## L12 ScIr3 in Pm-3m
r2SCAN, from the Fermi surface results
mean plasma frequency: 6.28 eV